{"formula": "beta-Sn3N4", "sg": "P63/m", "xc": "PET-OMAD-S (machine-learned potential)", "atomic volume [Å3/atom]": 17}